Relaxed structures from a DFT study of a regular Si-N bond near the interface of Si3N4 on the polar faces of Al0.25Ga0.75N

They can include metastable forms and reference structures, such as a clean host or a free molecule. Learned potentials proposed many of the starting structures, and made any amorphous part.

A reaction's end (Al20FGa55H22N146Si50), relaxed in r2SCAN:
294
Lattice="11.4786 0 0 -0.4415 11.4701 0 -0.3003 -0.2072 23.7841" pbc="T T T"
H 7.279 10.316 0.016
N 10.202 1.205 0.472
N 0.05 6.634 0.536
N 9.18 4.408 0.677
N 6.994 1.981 0.781
N 3.835 2.722 0.83
N 0.759 3.53 0.833
N 6.093 5.029 0.769
N 2.13 8.896 0.844
N 10.567 9.684 0.813
N 4.306 11.078 0.774
N 1.64 0.421 0.94
N 3.108 5.818 0.913
N 8.31 7.372 0.916
N 5.256 8.04 0.936
N 7.474 10.426 1.001
Ga 8.746 2.498 1.236
Al 0.408 1.683 1.347
Ga 10.144 7.861 1.323
Al 9.254 10.972 1.306
Ga 6.538 0.278 1.417
Ga 3.365 0.895 1.429
Ga 5.694 3.19 1.393
Ga 2.58 4.091 1.449
Ga 10.954 4.876 1.393
Ga 7.843 5.573 1.442
Ga 1.774 7.067 1.403
Al 0.845 10.191 1.401
Al 4.79 6.273 1.477
Ga 6.995 8.636 1.537
Ga 3.909 9.329 1.493
N 8.793 2.517 3.248
N 9.232 10.94 3.226
N 0.363 1.76 3.264
N 10.968 4.848 3.306
N 10.108 7.844 3.286
N 0.865 10.076 3.316
N 6.53 0.207 3.366
N 3.494 0.959 3.377
N 5.665 3.322 3.353
N 2.582 4.072 3.39
N 7.827 5.549 3.366
N 4.817 6.323 3.381
N 1.744 7.107 3.376
N 6.952 8.614 3.449
N 3.9 9.323 3.422
Ga 1.687 0.447 3.912
Ga 10.101 1.244 3.936
Ga 7.001 2.013 3.926
Ga 9.204 4.287 3.947
Ga 10.551 9.652 3.924
Ga 3.906 2.757 3.982
Ga 0.808 3.522 3.959
Al 6.093 5.053 3.977
Al 3.044 5.828 3.954
Ga -0.035 6.609 3.992
Ga 8.336 7.345 3.973
Al 5.22 8.083 4.013
Al 2.142 8.861 3.996
Ga 7.459 10.436 3.964
Ga 4.347 11.147 4.03
N 1.696 0.461 5.886
N 10.1 1.229 5.889
N 6.989 1.959 5.898
N 3.895 2.754 5.924
N 0.779 3.546 5.914
N 9.256 4.301 5.897
N 6.109 5.044 5.859
N 3 5.844 5.862
N -0.028 6.56 5.94
N 8.339 7.361 5.909
N 5.194 8.129 5.891
N 2.165 8.852 5.896
N 10.538 9.653 5.876
N 7.425 10.457 5.917
N 4.371 11.131 5.981
Al 6.55 0.214 6.529
Ga 8.763 2.5 6.51
Ga 5.671 3.259 6.533
Ga 2.57 4.049 6.53
Al 10.985 4.802 6.521
Ga 7.877 5.558 6.496
Ga 4.78 6.321 6.523
Al 1.721 7.099 6.498
Ga 10.115 7.876 6.531
Ga 6.98 8.645 6.502
Al 3.895 9.367 6.522
Ga 0.833 10.148 6.548
Ga 9.213 10.918 6.539
Ga 3.455 0.965 6.56
Ga 0.387 1.739 6.554
N 6.538 0.216 8.432
N 10.994 4.791 8.415
N 7.828 5.554 8.43
N 1.727 7.097 8.383
N 6.946 8.626 8.445
N 3.923 9.33 8.411
N 3.423 1.003 8.522
N 0.419 1.701 8.525
N 8.759 2.502 8.451
N 5.631 3.284 8.489
N 2.612 4.006 8.486
N 4.829 6.316 8.478
N 10.108 7.912 8.471
N 0.848 10.193 8.52
N 9.214 10.915 8.49
Ga 9.201 4.312 9.028
Ga -0.039 6.603 9.028
Ga 8.316 7.36 9.013
Al 5.223 8.092 9.03
Ga 10.089 1.236 9.108
Ga 6.982 1.998 9.091
Al 3.9 2.757 9.105
Ga 0.842 3.517 9.135
Al 6.109 5.032 9.051
Ga 3.022 5.815 9.093
Ga 2.155 8.86 9.114
Ga 7.429 10.409 9.082
Ga 4.31 11.135 9.064
Al 1.719 0.455 9.168
Ga 10.56 9.694 9.19
N 9.194 4.313 10.949
N 6.128 5.001 10.943
N -0.017 6.642 10.948
N 8.343 7.382 10.921
N 5.21 8.088 10.915
N 3.903 2.765 11.003
N 2.965 5.842 11.038
N 7.431 10.412 11.043
N 4.262 11.05 11.004
N 1.687 0.455 11.092
N 10.069 1.296 11.052
N 7.039 1.981 11.061
N 0.818 3.495 11.132
N 2.179 8.807 11.079
N 10.558 9.756 11.207
Ga 10.966 4.867 11.527
Ga 6.465 0.168 11.589
Al 8.786 2.579 11.578
Ga 5.67 3.23 11.633
Ga 7.86 5.621 11.581
Ga 4.784 6.273 11.557
Ga 10.098 7.901 11.601
Ga 6.982 8.597 11.562
Al 3.928 9.269 11.608
Ga 3.475 0.968 11.711
Al 0.352 1.706 11.655
Al 1.669 7.071 11.677
Ga 2.604 4.058 11.786
Ga 9.13 11.026 11.758
Ga 0.943 10.118 11.87
H 0.227 1.507 13.232
H 3.716 1.122 13.289
N 6.092 0.01 13.419
N 8.941 2.946 13.383
N 6.976 8.283 13.447
N 10.79 5.202 13.451
N 8.072 5.771 13.495
N 5.005 6.112 13.453
N 1.39 7.153 13.547
N 9.988 7.819 13.492
N 4.055 8.695 13.555
N 5.574 3.144 13.726
N 2.95 4.28 13.659
N 9.021 -0.003 13.8
N 1.572 9.833 13.813
H 6.547 3.396 13.943
H -0.019 4.536 13.872
Si 9.144 4.566 13.933
Si 8.391 7.417 14.004
Si 5.485 7.621 14.043
H 4.257 9.629 13.951
Si -0.218 6.843 14.114
Si 4.553 4.659 14.214
H 0.443 2.653 14.293
Si 2.38 8.344 14.316
Si 5.604 1.344 14.447
H 9.321 10.973 14.353
Si 6.955 11.183 14.482
Si 8.838 1.722 14.563
N 0.549 3.392 15.002
N 7.259 1.385 15.142
Si 2.171 3.901 15.123
Si 0.893 10.607 15.107
N 1.524 0.808 15.376
N 10.667 10.652 15.526
N 9.197 4.32 15.601
N 3.369 2.739 15.705
N 8.459 7.858 15.709
N 4.657 0.465 15.767
N 10.093 1.838 15.766
N 5.684 7.656 15.754
N 6.584 10.177 15.784
N 4.706 4.838 15.945
N -0.391 6.792 15.864
Si 10.613 3.459 16.025
N 2.803 8.046 16.005
Si -0.102 0.811 16.134
Si 3.022 1.179 16.142
H 9.036 5.113 16.208
N 1.947 5.254 16.252
Si 7.031 8.589 16.294
Si 9.798 7.584 16.747
Si 4.367 7.927 16.75
N 1.278 10.021 16.746
Si 4.539 3.345 16.837
Si 5.265 10.864 16.775
H 6.426 2.066 16.921
Si 0.493 5.756 17.003
Si 3.441 5.393 17.061
Si -0.373 10.2 17.147
Si 2.503 9.165 17.45
N 4.239 9.577 17.382
N 11.068 4.212 17.466
N 5.7 2.367 17.576
H 6.798 6.044 17.692
N 2.599 1.351 17.792
N 10.286 8.921 17.786
N -0.149 0.317 17.858
N 9.386 6.434 17.938
N 6.854 0.121 18.026
N 4.054 6.703 17.955
N 7.081 8.768 18.006
N 3.496 3.998 18.053
H 2.041 0.613 18.196
N 0.584 6.761 18.43
H 8.747 2.137 18.492
Si 7.916 5.991 18.646
Si 7.369 10.36 18.733
Si 2.667 2.733 18.796
Si 10.056 3.888 18.904
Si 5.918 1.276 19.004
N 9.639 2.207 18.978
N 8.348 4.426 19.19
Si 10.555 6.516 19.222
N 2.102 8.849 19.185
Si 10.359 0.686 19.273
N 8.973 10.676 19.359
Si 10.101 9.3 19.489
Si 6.494 8.126 19.569
Si 4.26 6.285 19.687
N 4.978 -0.052 19.804
N 1.281 3.028 19.813
Si 1.59 7.267 19.782
N 10.92 4.981 19.93
N 3.788 2.313 20.004
N 5.418 4.909 20.025
N 2.534 5.841 20.073
N 7.487 6.859 20.102
N 4.886 7.933 20.118
N 6.387 2.478 20.225
N 9.878 7.777 20.161
N 6.638 9.755 20.172
Si 7.11 4.039 20.292
N 2.135 0.322 20.362
N -0.034 9.89 20.442
Si 1.713 10.066 20.429
Si 1.121 4.66 20.452
Si 4.886 3.378 20.613
Si 3.77 0.739 20.654
Si 4.777 9.737 20.655
Si 1.125 1.602 20.902
N 10.985 0.938 20.996
H -0.394 10.7 20.962
Si 8.684 7.377 21.32
H 0.131 8.23 21.338
N 0.673 7.367 21.383
N 3.138 9.903 21.516
Si 7.257 10.097 21.77
N 8.368 0.287 22.014
N 7.367 4.29 22.031
N 0.782 4.838 22.178
N 9.545 6.034 22.217
N 8.202 8.749 22.18
H 7.564 0.832 22.349
N 4.075 0.947 22.334
N 4.515 3.664 22.276
N 5.53 10.155 22.259
Si 9.81 1.259 22.367
N 1.671 2.303 22.39
N 10.121 3.039 22.378
H 5.595 6.151 22.388
Si -0.163 6.249 22.486
F 3.3 6.867 22.633
Si 8.968 4.403 22.682
Si 5.795 4.755 22.791
Si 4.049 10.83 22.805
Si 3.429 2.42 22.89
Si 0.377 3.357 22.889
H 3.027 6.189 23.36
H 1.932 8.628 23.61
H 10.214 9.452 23.572
H 7.949 7.324 23.689
H 4.928 7.848 23.696

A reaction's end (Al20FGa55H22N146Si50), relaxed in r2SCAN:
294
Lattice="11.4786 0 0 -0.4415 11.4701 0 -0.3003 -0.2072 23.7841" pbc="T T T"
H 7.412 10.364 0.048
N 0.066 6.642 0.546
N 9.194 4.458 0.688
N 10.165 1.246 0.848
N 7.025 2.02 0.824
N 0.731 3.505 0.826
N 6.152 5.093 0.797
N 4.335 11.096 0.806
N 1.667 0.506 0.928
N 3.978 2.749 0.94
N 3.13 5.829 0.931
N 8.34 7.428 0.933
N 5.264 8.073 0.931
N 2.14 8.941 0.853
N 10.58 9.741 0.864
N 7.502 10.456 1.048
Ga 8.798 2.488 1.307
Ga 10.176 7.907 1.343
Ga 2.591 4.112 1.408
Ga 10.968 4.896 1.422
Ga 1.815 7.074 1.371
Al 0.86 10.251 1.421
Al 9.268 11.032 1.442
Ga 6.576 0.313 1.456
Ga 3.407 0.928 1.474
Al 0.36 1.702 1.488
Ga 5.808 3.261 1.508
Ga 7.893 5.631 1.483
Al 4.791 6.298 1.464
Ga 3.922 9.353 1.521
Ga 7.009 8.672 1.562
N 8.792 2.554 3.341
N 10.987 4.86 3.332
N 10.135 7.866 3.307
N 0.888 10.12 3.331
N 9.238 10.932 3.344
N 6.552 0.231 3.405
N 3.514 0.975 3.412
N 0.406 1.773 3.376
N 5.704 3.358 3.433
N 2.594 4.077 3.379
N 7.855 5.585 3.4
N 4.843 6.349 3.385
N 1.758 7.135 3.371
N 3.917 9.342 3.442
N 6.963 8.633 3.471
Al 3.06 5.844 3.923
Ga 1.719 0.467 3.985
Ga 10.11 1.266 3.976
Ga 7.027 2.033 3.994
Ga 3.922 2.786 3.996
Ga 0.839 3.547 3.999
Ga 9.221 4.312 3.992
Al 6.118 5.097 4.011
Ga -0.01 6.626 4.001
Ga 8.361 7.378 3.997
Al 5.234 8.097 4.029
Al 2.154 8.88 4.003
Ga 10.578 9.666 3.967
Ga 7.467 10.447 4.018
Ga 4.37 11.164 4.057
N 1.718 0.47 5.939
N 10.114 1.243 5.936
N 3.909 2.768 5.941
N 0.797 3.564 5.949
N 9.272 4.323 5.939
N 6.126 5.068 5.889
N 3.014 5.854 5.852
N 8.356 7.382 5.932
N 5.206 8.143 5.907
N 2.179 8.865 5.907
N 10.565 9.662 5.915
N 6.999 1.968 5.953
N -0.012 6.572 5.952
N 7.432 10.467 5.963
N 4.384 11.143 6.006
Ga 8.779 2.514 6.538
Ga 2.588 4.067 6.543
Al 11.002 4.819 6.543
Ga 7.893 5.58 6.519
Ga 4.785 6.336 6.531
Al 1.738 7.106 6.497
Ga 6.99 8.654 6.526
Al 3.908 9.378 6.534
Al 6.559 0.223 6.563
Ga 3.477 0.982 6.587
Ga 0.402 1.754 6.58
Ga 5.682 3.278 6.55
Ga 10.134 7.886 6.551
Ga 0.854 10.154 6.58
Ga 9.229 10.927 6.56
N 11.007 4.797 8.435
N 7.837 5.564 8.45
N 1.738 7.099 8.386
N 3.934 9.333 8.422
N 6.543 0.217 8.46
N 3.437 1.01 8.546
N 8.767 2.508 8.479
N 5.639 3.292 8.506
N 2.625 4.012 8.5
N 4.835 6.321 8.488
N 10.119 7.915 8.49
N 6.954 8.627 8.465
N 0.863 10.197 8.548
N 9.224 10.916 8.511
N 0.432 1.706 8.551
Ga 9.211 4.32 9.033
Ga -0.026 6.608 9.036
Ga 8.326 7.366 9.027
Al 5.231 8.094 9.039
Ga 10.099 1.238 9.117
Ga 6.985 2.002 9.1
Al 3.911 2.764 9.119
Ga 0.855 3.522 9.146
Al 6.117 5.038 9.058
Ga 3.031 5.819 9.099
Ga 2.169 8.856 9.118
Ga 7.438 10.41 9.092
Ga 4.317 11.136 9.079
Al 1.733 0.461 9.185
Ga 10.572 9.697 9.202
N 6.135 4.998 10.948
N 8.349 7.382 10.934
N 5.214 8.082 10.923
N 3.91 2.764 11.017
N 9.198 4.315 10.95
N 2.971 5.837 11.044
N -0.013 6.639 10.956
N 7.433 10.405 11.048
N 4.261 11.042 11.017
N 1.701 0.457 11.115
N 10.072 1.292 11.06
N 7.035 1.972 11.068
N 0.824 3.493 11.143
N 2.189 8.793 11.076
N 10.567 9.754 11.218
Ga 10.968 4.862 11.523
Ga 6.467 0.158 11.592
Al 8.781 2.577 11.557
Ga 5.678 3.23 11.642
Ga 7.865 5.619 11.58
Ga 4.789 6.265 11.558
Ga 10.104 7.901 11.605
Ga 6.984 8.594 11.567
Al 3.931 9.259 11.615
Ga 3.491 0.969 11.719
Al 0.353 1.705 11.657
Al 1.674 7.063 11.673
Ga 2.609 4.055 11.789
Ga 9.13 11.02 11.754
Ga 0.958 10.107 11.855
H 0.213 1.509 13.232
H 3.799 1.149 13.306
N 6.071 -0.031 13.418
N 8.893 2.944 13.356
N 10.779 5.183 13.446
N 8.065 5.764 13.497
N 5.013 6.088 13.452
N 1.391 7.128 13.542
N 9.988 7.803 13.495
N 6.973 8.274 13.452
N 4.067 8.658 13.554
N 5.574 3.133 13.732
N 2.961 4.263 13.66
N 8.988 -0.025 13.774
N 1.645 9.807 13.767
H -0.025 4.521 13.861
Si 9.128 4.549 13.922
H 4.262 9.594 13.948
H 6.548 3.37 13.956
Si 8.388 7.405 13.998
Si 5.487 7.596 14.038
Si -0.219 6.82 14.101
H 0.461 2.658 14.242
Si 4.561 4.642 14.217
Si 2.397 8.306 14.303
H 9.306 10.956 14.305
Si 5.564 1.317 14.422
Si 8.801 1.704 14.511
Si 6.933 11.158 14.481
N 0.564 3.371 14.978
Si 0.958 10.581 15.042
N 7.236 1.363 15.127
Si 2.178 3.888 15.116
N 1.563 0.787 15.307
N 10.715 10.599 15.364
N 10.107 1.813 15.637
N 9.188 4.284 15.59
N 3.365 2.73 15.718
N 5.66 7.628 15.749
N 8.442 7.837 15.704
N 4.631 0.446 15.764
N -0.389 6.762 15.847
N 6.565 10.155 15.792
Si -0.093 0.774 15.948
Si 10.617 3.424 15.98
N 4.702 4.828 15.956
N 2.79 8.017 16.002
Si 3.014 1.17 16.147
H 9.049 5.086 16.191
N 1.951 5.239 16.238
Si 7.003 8.557 16.284
Si 9.798 7.554 16.71
N 1.283 10.018 16.706
Si 4.527 3.34 16.845
Si 4.35 7.911 16.752
Si 5.226 10.847 16.767
H 6.381 2.03 16.916
Si 0.497 5.73 16.983
Si -0.389 10.173 17.011
Si 3.431 5.382 17.063
N 11.076 4.193 17.418
Si 2.479 9.144 17.443
N 4.208 9.56 17.385
N -0.195 0.302 17.646
N 5.678 2.358 17.584
H 6.786 6.059 17.674
N 10.312 8.897 17.706
N 2.566 1.343 17.804
N 9.387 6.417 17.911
N 6.775 0.1 18.018
H 8.581 2.284 18.017
N 4.024 6.694 17.967
N 6.996 8.718 17.996
N 3.475 3.989 18.066
H 1.989 0.604 18.175
N 0.595 6.714 18.43
N 9.438 2.225 18.559
Si 7.905 6.021 18.625
Si 7.287 10.317 18.677
Si 2.693 2.712 18.833
Si 9.983 3.878 18.788
Si 10.142 0.696 18.856
Si 5.889 1.283 19.023
N 8.904 10.631 19.14
N 8.329 4.462 19.17
Si 10.552 6.472 19.201
N 2.075 8.831 19.197
Si 10.084 9.291 19.394
Si 6.463 8.113 19.585
Si 4.247 6.269 19.69
N 4.945 -0.047 19.848
Si 1.582 7.233 19.79
N 1.336 2.985 19.915
N 10.891 4.908 19.879
N 3.847 2.304 20.012
N 5.411 4.92 20.003
N 7.495 6.876 20.091
N 9.901 7.769 20.114
N 6.437 2.498 20.218
N 2.533 5.825 20.151
N 4.862 7.922 20.152
N 6.624 9.754 20.166
Si 7.116 4.083 20.283
N 2.097 0.325 20.428
N 10.752 1.01 20.413
N -0.073 9.906 20.382
Si 1.688 10.053 20.44
Si 1.069 4.607 20.49
Si 4.946 3.38 20.615
Si 3.74 0.754 20.714
Si 0.871 1.489 20.7
Si 4.778 9.757 20.671
H -0.474 10.729 20.825
Si 8.713 7.384 21.299
N 0.684 7.311 21.409
H 0.093 8.143 21.366
N 3.133 9.912 21.55
Si 7.296 10.099 21.755
N 8.531 0.254 22.023
Si 9.961 1.319 21.969
N 7.349 4.446 22.001
N 0.664 4.692 22.19
N 9.554 6.058 22.212
N 8.232 8.752 22.152
N 9.878 3.063 22.307
N 4.767 3.662 22.302
N 5.563 10.162 22.269
N 4.111 0.945 22.385
N 0.361 1.578 22.416
H 5.463 6.23 22.432
F 2.397 2.865 22.486
Si -0.169 6.191 22.521
H 7.847 0.784 22.577
Si 8.898 4.461 22.693
Si 5.859 4.861 22.824
Si 4.09 10.823 22.846
Si 0.063 3.25 22.917
Si 3.856 2.471 23.042
H 0.906 1.001 23.122
H 1.925 8.717 23.616
H 10.179 9.542 23.627
H 7.983 7.371 23.704
H 4.994 7.925 23.694

A reaction's end (Al20FGa55H22N146Si50), relaxed in HSE06:
294
Lattice="11.4786 0 0 -0.4415 11.4701 0 -0.3003 -0.2072 23.7841" pbc="T T T"
H 7.307 10.31 0.017
N 10.204 1.205 0.471
N 0.048 6.634 0.529
N 9.181 4.409 0.673
N 6.996 1.98 0.8
N 3.836 2.721 0.826
N 0.761 3.531 0.829
N 6.094 5.027 0.766
N 10.569 9.685 0.824
N 4.308 11.074 0.766
N 3.107 5.82 0.927
N 8.314 7.373 0.918
N 5.258 8.04 0.946
N 2.128 8.899 0.856
N 1.641 0.42 0.955
N 7.479 10.422 1.004
Ga 8.749 2.499 1.238
Al 0.411 1.683 1.349
Ga 10.145 7.861 1.328
Al 9.258 10.973 1.315
Ga 6.542 0.272 1.415
Ga 3.37 0.894 1.427
Ga 5.694 3.192 1.392
Ga 2.582 4.09 1.448
Ga 10.955 4.876 1.386
Ga 7.842 5.574 1.438
Ga 1.772 7.067 1.405
Al 0.845 10.192 1.417
Al 4.79 6.271 1.482
Ga 6.998 8.634 1.544
Ga 3.909 9.328 1.497
N 8.797 2.517 3.249
N 9.233 10.939 3.233
N 0.364 1.761 3.267
N 10.968 4.849 3.302
N 10.109 7.842 3.291
N 0.866 10.076 3.327
N 6.531 0.204 3.366
N 3.499 0.959 3.376
N 5.666 3.322 3.353
N 2.583 4.069 3.39
N 7.829 5.548 3.364
N 4.82 6.322 3.385
N 1.742 7.106 3.379
N 3.901 9.324 3.425
N 6.955 8.613 3.454
Ga 1.692 0.449 3.91
Ga 10.103 1.245 3.937
Ga 7.003 2.012 3.922
Ga 9.207 4.287 3.947
Ga 10.551 9.649 3.929
Ga 3.908 2.758 3.982
Ga 0.808 3.525 3.958
Al 6.095 5.051 3.978
Al 3.044 5.828 3.951
Ga -0.034 6.606 3.995
Ga 8.336 7.343 3.976
Al 5.22 8.082 4.015
Al 2.145 8.858 3.999
Ga 7.458 10.436 3.967
Ga 4.349 11.147 4.032
N 1.698 0.461 5.885
N 10.101 1.228 5.889
N 6.991 1.958 5.896
N 3.896 2.752 5.924
N 0.78 3.545 5.913
N 9.256 4.3 5.896
N 6.111 5.042 5.86
N 3.001 5.842 5.861
N -0.028 6.559 5.941
N 8.339 7.359 5.912
N 5.196 8.127 5.893
N 2.167 8.851 5.898
N 10.539 9.651 5.879
N 7.426 10.455 5.919
N 4.372 11.13 5.983
Al 6.551 0.213 6.529
Ga 8.765 2.498 6.509
Ga 5.671 3.257 6.531
Ga 2.571 4.048 6.527
Al 10.987 4.8 6.521
Ga 7.879 5.557 6.497
Ga 4.78 6.32 6.52
Al 1.723 7.095 6.497
Ga 10.116 7.875 6.533
Ga 6.98 8.644 6.503
Al 3.898 9.365 6.521
Ga 0.834 10.148 6.545
Ga 9.214 10.917 6.54
Ga 3.456 0.965 6.56
Ga 0.389 1.738 6.552
N 6.539 0.215 8.432
N 8.759 2.5 8.45
N 10.994 4.788 8.416
N 7.829 5.551 8.431
N 1.728 7.095 8.383
N 6.948 8.625 8.446
N 3.925 9.328 8.411
N 3.425 1 8.521
N 0.419 1.7 8.522
N 5.633 3.282 8.487
N 2.613 4.006 8.483
N 4.829 6.314 8.475
N 10.108 7.91 8.473
N 0.848 10.19 8.517
N 9.214 10.913 8.491
Ga 9.201 4.308 9.026
Ga -0.038 6.601 9.025
Ga 8.315 7.358 9.014
Al 5.225 8.089 9.028
Ga 10.09 1.234 9.105
Ga 6.983 1.998 9.089
Al 3.9 2.756 9.103
Ga 0.845 3.514 9.131
Al 6.109 5.031 9.05
Ga 3.023 5.814 9.091
Ga 2.156 8.857 9.109
Ga 7.429 10.408 9.083
Ga 4.313 11.133 9.062
Al 1.719 0.453 9.164
Ga 10.562 9.693 9.189
N 9.196 4.311 10.948
N 6.128 4.998 10.943
N -0.018 6.639 10.947
N 8.342 7.379 10.921
N 5.211 8.083 10.914
N 10.069 1.293 11.047
N 3.904 2.763 11.001
N 2.965 5.84 11.036
N 7.431 10.409 11.045
N 4.266 11.045 11.001
N 1.687 0.45 11.085
N 7.039 1.979 11.058
N 0.82 3.495 11.125
N 2.178 8.805 11.074
N 10.557 9.753 11.206
Ga 10.968 4.863 11.525
Ga 6.465 0.166 11.59
Al 0.354 1.706 11.643
Al 8.787 2.577 11.573
Ga 5.67 3.227 11.629
Ga 7.861 5.617 11.579
Ga 4.783 6.269 11.557
Ga 10.097 7.898 11.6
Ga 6.982 8.593 11.562
Al 3.926 9.263 11.6
Ga 3.475 0.964 11.702
Al 1.668 7.071 11.674
Ga 2.604 4.056 11.782
Ga 9.131 11.026 11.753
Ga 0.943 10.116 11.864
H 0.239 1.504 13.221
H 3.703 1.117 13.284
N 6.096 0.026 13.422
N 8.943 2.944 13.378
N 10.794 5.197 13.45
N 6.973 8.272 13.447
N 8.075 5.765 13.491
N 5.008 6.1 13.453
N 1.384 7.156 13.544
N 9.983 7.811 13.49
N 4.052 8.685 13.551
N 5.57 3.138 13.731
N 2.946 4.28 13.658
N 9.02 0.003 13.803
N 1.57 9.832 13.81
H 6.539 3.393 13.946
H -0.019 4.535 13.876
Si 9.151 4.563 13.925
H 4.258 9.617 13.944
Si 8.388 7.407 14.003
Si 5.482 7.611 14.039
Si -0.223 6.839 14.11
Si 4.546 4.652 14.216
H 0.45 2.652 14.303
Si 2.377 8.346 14.312
H 9.318 10.983 14.357
Si 5.612 1.354 14.454
Si 6.955 11.194 14.485
Si 8.843 1.726 14.563
N 0.554 3.392 15.006
N 7.265 1.39 15.148
Si 2.173 3.908 15.126
Si 0.897 10.607 15.106
N 1.529 0.807 15.378
N 10.673 10.657 15.524
N 9.201 4.315 15.591
N 3.368 2.745 15.703
N 5.681 7.656 15.749
N 8.455 7.854 15.707
N 4.661 0.477 15.765
N 10.102 1.84 15.761
N 6.583 10.18 15.781
N 4.695 4.839 15.947
N -0.397 6.788 15.859
Si 10.615 3.461 16.021
N 2.802 8.047 16.002
Si -0.095 0.812 16.132
Si 3.026 1.185 16.142
H 9.035 5.103 16.201
N 1.94 5.254 16.257
Si 7.028 8.591 16.285
Si 9.796 7.582 16.743
Si 4.367 7.931 16.744
N 1.277 10.021 16.742
Si 4.531 3.347 16.838
Si 5.266 10.868 16.771
H 6.412 2.057 16.919
Si 0.481 5.755 17.001
Si 3.433 5.396 17.061
Si -0.372 10.202 17.143
Si 2.503 9.163 17.44
N 4.236 9.58 17.369
N 11.06 4.218 17.462
N 5.688 2.363 17.573
H 6.796 6.055 17.695
N 2.597 1.359 17.788
N 10.285 8.921 17.777
N -0.147 0.317 17.854
N 9.388 6.433 17.937
N 6.842 0.124 18.024
N 4.049 6.707 17.95
N 7.077 8.773 18
N 3.497 4.004 18.058
H 2.04 0.622 18.191
N 0.58 6.762 18.425
H 8.741 2.145 18.522
Si 7.918 5.996 18.646
Si 7.363 10.365 18.724
Si 2.671 2.734 18.798
Si 10.055 3.896 18.899
Si 5.904 1.283 19.001
N 9.647 2.214 18.974
N 8.348 4.432 19.191
Si 10.554 6.521 19.223
N 2.103 8.847 19.175
Si 10.363 0.69 19.269
N 8.971 10.681 19.346
Si 10.097 9.304 19.476
Si 6.493 8.129 19.561
Si 4.258 6.289 19.678
N 4.979 -0.052 19.801
N 1.288 3.034 19.814
Si 1.587 7.267 19.77
N 10.922 4.985 19.926
N 3.795 2.305 20
N 5.416 4.914 20.031
N 2.533 5.847 20.068
N 7.485 6.862 20.099
N 4.886 7.939 20.107
N 6.386 2.489 20.215
N 9.872 7.785 20.157
N 6.638 9.758 20.164
Si 7.103 4.052 20.289
N 2.132 0.324 20.353
Si 1.121 4.667 20.449
N -0.033 9.893 20.423
Si 1.713 10.067 20.413
Si 4.887 3.376 20.611
Si 4.78 9.745 20.645
Si 3.767 0.73 20.655
Si 1.127 1.607 20.897
H -0.39 10.704 20.942
N 10.988 0.939 20.993
Si 8.679 7.379 21.314
H 0.115 8.218 21.31
N 0.661 7.361 21.362
N 3.141 9.918 21.498
Si 7.258 10.094 21.762
N 8.377 0.278 22.019
N 7.366 4.292 22.027
N 0.778 4.837 22.173
N 9.541 6.034 22.211
N 8.192 8.745 22.177
N 5.531 10.158 22.247
H 7.572 0.828 22.335
N 4.07 0.945 22.333
N 4.517 3.656 22.273
Si 9.816 1.255 22.369
N 1.672 2.304 22.387
N 10.12 3.035 22.381
H 5.581 6.144 22.386
Si -0.172 6.245 22.475
F 3.292 6.874 22.639
Si 8.967 4.402 22.68
Si 5.793 4.75 22.786
Si 4.052 10.83 22.797
Si 3.428 2.418 22.885
Si 0.374 3.355 22.886
H 3.03 6.206 23.348
H 1.921 8.64 23.623
H 10.22 9.46 23.586
H 7.955 7.331 23.693
H 4.931 7.84 23.708
